Simulation summary

crystal  symmetry  system  functional  remark  result
the gas-phase dissociation Al(OH)2⁺ → Al(OH) + OH⁺  -  -  ωB97M-V//ωB97X-D3(BJ)  not checked against measurements; a structure keeps a stray imaginary mode  energy change on dissociation at 0 K 8.99 eV
P21/c monoclinic phase of Hf0.5Zr0.5O2 with Fe dopants at 12.5% of cation sites and charge-neutralizing O vacancies at 3.12% of sites  -  stress-free, one quasi-random Hf14Zr14Fe4O62 cell  r2SCAN+rVV10  -  Born effective charge Z* of Fe (average) 3.68 e; Born effective charge Z* of Hf (average) 5.19 e; Born effective charge Z* of Zr (average) 5.24 e; Born effective charge Z* of O (average) -2.59 e
zinc-blende BP  F-43m, cubic  La at the B position (LaB), neutral, La relaxed off the site, 1e20 defects/cm³, 300 K, relaxation-time approximation  HSE06 (partly with r2SCAN force constants) + T-matrix and Boltzmann transport  the same calculation in r2SCAN missed its lab check; from a small supercell, whose images affect the defect strongly; rough, as an atom is too loosely held to be harmonic; the force constants are rough  frequency at which the cumulative κL reaches 50% of its total 6.2 THz; mean free path below which phonons carry 50% of the heat 63 nm
C5H5 overlayer on Si-terminated Mo3Si(110)  -  1.35 nm² cell  rev-vdW-DF2  -  work function Φ at 0.7 nm⁻² 4.40 eV; layer-averaged Bader charge of the adsorbates at a surface density of 0.7 nm⁻² -0.52 e; work function Φ at 1.5 nm⁻² 4.22 eV; layer-averaged Bader charge of the adsorbates at a surface density of 1.5 nm⁻² -0.54 e; work function Φ at 2.2 nm⁻² 3.98 eV; layer-averaged Bader charge of the adsorbates at a surface density of 2.2 nm⁻² -0.84 e